We ran DFT-r2SCAN on Ni2Co5 in C2/m and found that its E_form is 0.0 eV/atom.
We ran DFT-r2SCAN on Zn4Fe5 in I4/mmm and found that its E_form is 0.0 eV/atom.
We ran DFT-r2SCAN on M'-TaGdO4 and found that its volumetric mass density is 8.81 g/cm3, its formation energy ΔEcp relative to the most competing phases is -63 meV/atom and its cohesive energy is 7.40 eV/atom.
We ran r2SCAN+U on Fe2Cs3F9 in P6_3/mmc and found that its E_form is -2.9 eV/atom.
When the (110) face of WHfO4 in P-1 is calculated with DFT-r2SCAN, the surface energy is 1.7 J/m².
When β-TiAl2O5 is calculated with a search for hops corrected in HSE06 (with a learned potential, which alone relaxed some or all structures), the HSE06 migration barrier of interstitial Cu along the lowest-energy path is 1.114 eV.
When the (110) face of GaTaNi2 in Fm-3m (no spin) is calculated with DFT-r2SCAN, the electron work function is 4.5 eV.
We ran r2SCAN+rVV10 on NiSi64 in P-43m (no spin) and found that its volume per atom is 20 Å^3/atom.